First-principles data

orthorhombic Co2Mg3O7 in Cmc21 by hybrid DFT (HSE06) -> theoretical band gap 1.6 eV
monoclinic C12H8CdN4O2 in P21/c by hybrid DFT (HSE06) -> theoretical band gap 3.0 eV